First-principles data

At the r²SCAN+rVV10 level, AuAl5Te8 in P-42m shows an enthalpy of formation of -0.46 eV/atom.
According to r²SCAN+U, rhombohedral KBe2VF8 in No. 148 has an effective hole mass parallel to the ab plane of 34 m_e.